DFT results

According to DFT (PBEsol), the (0001) surface of rhombohedral Sb (R-3m) (11.1 Å film) has a surface energy γ of 0.28 J/m^2.

According to DFT (PBEsol), the (110) surface of SiTe2 (I-42d) (20.0 Å film) has a surface energy γ of 0.47 J/m^2.

At the RPBE level, the (11-20) surface of MgCd2Te3 (P3m1) (4.7 Å film) (remark: doubtful: it includes the strain energy of another functional's geometry) shows a surface energy γ of 0.19 J/m^2.

At the PBEsol+D3(BJ) level, the Ga2InN3 (100) surface (Cmc21) (t_film = 9.9 Å) (remark: doubtful: it includes the strain energy of another functional's geometry) shows a surface energy γ of 2.13 J/m^2.

According to revPBE, the Co2MoTiSi2 (100) surface (Pmn21) (t_film = 5.4 Å) (remark: doubtful: it includes the strain energy of another functional's geometry) has a surface energy γ of 2.84 J/m^2.

At the PET-OMAD-S (machine-learned potential) level, the Sn3Si2CGe4 (100) surface (Imm2) (t_film = 8.0 Å) shows a surface energy γ of 0.90 J/m^2.

According to DFT-LDA, the Ag3Au (11-20) surface (R-3m) (t_film = 7.2 Å) (remark: doubtful: it includes the strain energy of another functional's geometry) has a surface energy γ of 1.63 J/m^2.

At the AM05 level, the Th2S3-type Ti2O3 (001) surface (Pnma) (t_film = 4.1 Å) (remark: doubtful: it includes the strain energy of another functional's geometry) shows a surface energy γ of 1.92 J/m^2.

At the MACE-MPA-0 (machine-learned potential) level, the CrCuS2 (11-20) surface (R3m) (t_film = 6.9 Å) shows a surface energy γ of 0.51 J/m^2.

At the DFT (PBEsol) level, the (11-20) surface of GeSiCSn (R3m) (7.5 Å film) (remark: doubtful: it includes the strain energy of another functional's geometry) shows a surface energy γ of 1.18 J/m^2.

According to DFT (PBE), the TiSiC2 (11-20) surface (P63mc) (t_film = 8.0 Å) has a surface energy γ of 1.77 J/m^2.

At the r2SCAN meta-GGA level, the B2PSb (11-20) surface (P3m1) (t_film = 3.5 Å) (remark: doubtful: it includes the strain energy of another functional's geometry) shows a surface energy γ of 0.74 J/m^2.

According to r2SCAN meta-GGA, the (11-20) surface of La2SSe2 (P-6m2) (4.6 Å film) (remark: doubtful: it includes the strain energy of another functional's geometry) has a surface energy γ of 0.49 J/m^2.

According to LAK, the Al3As2Bi (100) surface (I-4m2) (t_film = 6.2 Å) (remark: doubtful: it includes the strain energy of another functional's geometry) has a surface energy γ of 0.69 J/m^2.

At the MEAM (force field) level, the Cu (001) surface (Fm-3m) (t_film = 7.1 Å) shows a surface energy γ of 1.36 J/m^2. Experimentally, Cu (Fm-3m) has a mean surface energy of 1.72 J/m² (solid at melting point).

According to DFT (PBEsol), the NiPt5Si3 (010) surface (Amm2) (t_film = 22.5 Å) has a surface energy γ of 1.71 J/m^2.

According to DFT (PBE), the (010) surface of Cd3HgZnTe5 (Cm) (4.5 Å film) (remark: doubtful: it includes the strain energy of another functional's geometry) has a surface energy γ of 0.21 J/m^2.

According to DFT (PBE), the (010) surface of PtNiGe2 (P21/m) (3.6 Å film) (remark: doubtful: it includes the strain energy of another functional's geometry) has a surface energy γ of 0.86 J/m^2.

According to DFT (PBEsol), the Sn3Cd2O8 (100) surface (C2/m) (t_film = 10.6 Å) (remark: doubtful: it includes the strain energy of another functional's geometry) has a surface energy γ of 0.51 J/m^2.

At the DFT (PBEsol) level, the hcp Pd (0001) surface (P63/mmc) (t_film = 4.6 Å) (remark: doubtful: it includes the strain energy of another functional's geometry) shows a surface energy γ of 1.63 J/m^2. As measured, Pd (fcc, Fm-3m) has a mean surface energy of 2.1 J/m².

According to DFT (PBEsol), the C40 TaSi2 (0001) surface (P6422) (t_film = 10.9 Å) has a surface energy γ of 2.62 J/m^2.

According to PBE+D3(BJ), the (110) surface of CsKS (F-43m) (13.7 Å film) (remark: doubtful: it includes the strain energy of another functional's geometry) has a surface energy γ of 0.28 J/m^2.

According to PET-OMat-S (machine-learned potential), the ordered Hf0.5Ti0.5S2 (010) surface (Pc) (t_film = 11.9 Å) has a surface energy γ of 0.31 J/m^2.

At the DFT-LDA level, the (001) surface of LiAlO2 (P41212) (6.3 Å film) (remark: doubtful: it includes the strain energy of another functional's geometry) shows a surface energy γ of 1.80 J/m^2.

According to DFT (PBEsol), the WNbO4 (100) surface (Cmmm) (t_film = 10.5 Å) has a surface energy γ of 1.65 J/m^2.

According to revPBE, the (001) surface of MnP-type IrSi (Pnma) (9.5 Å film) (remark: doubtful: it includes the strain energy of another functional's geometry) has a surface energy γ of 2.14 J/m^2.

According to DFT (PBEsol), the B2 AgMg (110) surface (Pm-3m) (t_film = 13.9 Å) has a surface energy γ of 1.01 J/m^2.

At the DFT (PBE) level, the CuTe (110) surface (Fm-3m) (t_film = 9.5 Å) (remark: doubtful: it includes the strain energy of another functional's geometry) shows a surface energy γ of 0.43 J/m^2.

According to DFT (PBEsol), the (110) surface of delta′-Ti2N (I41/amd) (7.3 Å film) has a surface energy γ of 3.01 J/m^2.

According to r2SCAN meta-GGA, the ordered YGa0.5In0.5N2 (11-20) surface (R-3m) (t_film = 6.7 Å) has a surface energy γ of 1.62 J/m^2.

According to vdW-DF-C09, the (100) surface of FeB-type TiSi (Pnma) (6.5 Å film) (remark: doubtful: it includes the strain energy of another functional's geometry) has a surface energy γ of 2.82 J/m^2.

At the r2SCAN meta-GGA level, the PtCoSi2 (010) surface (Pmc21) (t_film = 5.9 Å) shows a surface energy γ of 2.24 J/m^2.